{"compound": "ZB Zn0.67Mg0.33O containing lanthanum dopants on 4.17% of cation sites and compensating cation vacancies at a site fraction of 2.08%", "system": "fully relaxed, single Zn29Mg16La2O48 SQS", "method": "r²SCAN+rVV10", "remark": "not checked against measurements", "energy referenced to the wurtzite polymorph [meV per formula unit]": 39.6}
{"compound": "Al0.75Sc0.25N with dual cation substitution by Mg (4.17%) and Hf (4.17%) in the layered-hexagonal (h-BN-type) phase, layers held planar", "system": "fully relaxed, single Al32Sc12Hf2Mg2N48 SQS", "method": "HSE06 on r²SCAN+rVV10 geometries", "remark": "not checked against measurements", "energy referenced to the wurtzite polymorph [meV per formula unit]": 78.5}
{"compound": "Ga/Y co-doped rocksalt AlN with 4.17% Ga and 4.17% Y on the cation sites", "system": "fully relaxed, single Al44Ga2Y2N48 SQS", "method": "DFT-r2SCAN", "remark": "the same calculation in r2SCAN+rVV10 missed its lab check", "energy referenced to the wurtzite polymorph [meV per formula unit]": 397.6}
{"compound": "Zn/Ti co-doped rocksalt Al0.75Sc0.25N with 8.33% Zn and 8.33% Ti on the cation sites", "system": "fully relaxed, single Al28Sc12Ti4Zn4N48 SQS", "method": "r²SCAN+rVV10", "remark": "this method missed its lab check", "energy referenced to the wurtzite polymorph [meV per formula unit]": 107.0}